Within DFT-r2SCAN, Ru at the Σ5 (310)[001] symmetric tilt grain boundary in fcc Cu (substituting for Cu 3.3 Å from the boundary plane, one solute atom per 0.81 nm²) (remark: this method missed its lab check) is found to have a solute binding energy relative to a substitutional site in bulk Cu, negative if bound of -0.01 eV.

Within DFT-r2SCAN, C at an interstitial site of the Σ5 (210)[001] symmetrical tilt boundary in CsCl-structured RuAl (1 solute atom per 1.19 nm²) (remark: not checked against measurements) is found to have a segregation energy for the energetically preferred site, interstitial solute in bulk RuAl as reference (negative = stable segregation) of -0.61 eV.

Within RPBE//rev-vdW-DF2, the reaction CHCH2CHC* → CCH2CHC* + H* on Rh(211) (remark: not checked against measurements) is found to have a reaction energy relative to isolated adsorbed species, without coadsorbate interactions of -0.20 eV.

an unsupported 6-cation-layer (010) slab cleaved from ferroelectric o-ZrO2 (Pca21) (top and bottom surfaces each losing 1 O per 27 Å² cell and gaining 2 Cl per O lost, polar direction c) was studied in r2SCAN+rVV10 (remark: not checked against measurements), where its bulk-normalized polar displacement at the slab center (component along the bulk polarization) equals 107 %, its magnitude of the cation off-centring relative to the anions, parallel to the surface, at the centre of the film equals 0.308 angstrom and its magnitude of the out-of-plane cation–anion polar displacement at the film center equals 0.000 angstrom.

The reaction Ge2H6(g) + H* → GeH3* + GeH4(g) (exchange with a surface group; the molecule's Ge atom gives one of its own H atoms to the leaving group, and takes the surface's) at a surface Si atom on H-terminated Si(001)-(2×1) under −1.5% biaxial strain (lateral cell area of 2.29 nm²) was studied in RPBE//r2SCAN+rVV10 (remark: not checked against measurements), where its surface reaction barrier from the adsorbed reactant, E_act equals 1.40 eV, its energy of the transition state above the separated reactants equals 1.80 eV, its activation energy of the reverse reaction starting from the adsorbed products equals 1.63 eV and its maximum uphill energy along the full pathway through desorption, from any state to any later one equals 1.80 eV.

Within optB88-vdW//r2SCAN+rVV10, the reaction Ru(PhEt)(Et-chd) → Ru(PhEt)* + Et-chd* (Ru(PhEt)(Et-chd) = (1-ethyl-1,4-cyclohexadiene)(ethylbenzene)ruthenium) at a full inhibitor layer of aniline (bound by aniline → C6H6N* + ½ H2; 4.5 per nm²), less one molecule per cell, on clean TiN(100) surface (slab cell with a surface area of 1.78 nm²) (remark: not checked against measurements; its electronic state is in doubt) is found to have a reaction energy from the separated reactants to the adsorbed products of -1.11 eV.

gaseous WCl was studied in ωB97M-V//PBE0-D3(BJ), where its energy of the broken-symmetry quartet relative to the sextet equals 55.9 kJ/mol.

Within r2SCAN+rVV10, AlN(10-10), initially unterminated, after 6.5 N/nm² were exchanged for 3 F each (A = 0.93 nm² per surface cell) (remark: a rebuilt layer, which a real surface needn't reach) is found to have a vacuum level offset between the modified and unmodified surfaces (modified minus unmodified), referenced to the bulk-like region of the slab of 1.96 eV.

wurtzite AlN alloyed with In and La at 12.5% and 12.5% of the cation sites, respectively (relaxed lattice parameters and positions (zero stress), one Al36In6La6N48 SQS, no configurational averaging) was studied in DFT (LDA) (remark: not checked against measurements), where its cell parameter a equals 3.239 angstrom and its c-axis lattice parameter equals 5.174 angstrom.

Within a collision-limit estimate on ωB97M-V//PBE0-D3(BJ), the gas-phase reaction VEt4 → VEt3 + Et (remark: not checked against measurements) is found to have a log10 of an upper bound on the high-pressure rate constant in s⁻¹ at 200 °C of -0.7, a log10 of an upper bound on the high-pressure rate constant in s⁻¹ at 300 °C of 2.9 and a log10 of an upper bound on the high-pressure rate constant in s⁻¹ at 400 °C of 5.4.

Within optB88-vdW//rev-vdW-DF2, the reaction Mo(NH2)Cl3* + H* → Mo(NH2)Cl2* + HCl* on Mo/N-terminated β-Mo2N(001) (remark: this method puts whole depositions too far uphill) is found to have a reaction energy relative to isolated adsorbed species, without coadsorbate interactions of 2.06 eV.

Gd-doped wurtzite GaN with Gd on 8.33% of cation sites (relaxed lattice parameters and positions (zero stress), one Ga44Gd4N48 SQS, no configurational averaging) was studied in DFT-PBEsol (remark: not checked against measurements), where its cell parameter a equals 3.239 angstrom and its c-axis lattice parameter equals 5.228 angstrom.

the gas-phase dissociative electron attachment e⁻ + PHF → PH⁻ + F was studied in PBE0-D3(BJ)//ωB97X-D3(BJ) (remark: not checked against measurements), where its 0 K thermochemical threshold energy equals 3.65 eV.

An inhibitor layer of (dimethylamino)trimethylsilane (bound by SiMe3(NMe2) + H* → SiC3H9* + C2H7N) on disordered RuO2 layer on Ru(0001), with 3.8 OH per nm² (a model of ruthenium's native oxide) (inhibitor coverage 0.6 nm⁻² (molecules), 1.57 nm² cell) was studied in r2SCAN+rVV10 (remark: one patch of a glass that a learned potential made), where its electron work function equals 5.33 eV.

the wet-etch step in which aqueous HF2⁻ breaks the Ge-Si bond of Ge(OSiH3)(SiH3)2-SiH3 (cluster model for SiGe with native oxide on top) (explicit solvation by 3 further H2O, 1 mol dm⁻³ etchant, direct mechanism involving no adduct, as an alternative to the lowest route found) was studied in PBE0-D3(BJ)/SMD//B3LYP-D4 (remark: this method missed its lab check; ωB97M-V's barriers for Ge and SiGe are far above those from measured etch rates), where its Δ‡G at 25 °C (greatest increase from the reactants or any preceding local minimum) equals 160.1 kJ/mol.

Within scalar-relativistic CCSD(T), an isolated system of one neutral hydrogen atom and one neutral palladium atom (lowest-lying state found, measured from the free-atom dissociation limit) (remark: not checked against measurements) is found to have a two-body interaction energy at 0.6 Å separation of 55.67 eV, a two-body interaction energy at 0.7 Å separation of 30.05 eV, a two-body interaction energy at 0.8 Å separation of 16.05 eV, a two-body interaction energy at 0.9 Å separation of 8.042 eV, a two-body interaction energy at 1 Å separation of 3.339 eV and a two-body interaction energy at 1.1 Å separation of 0.563 eV.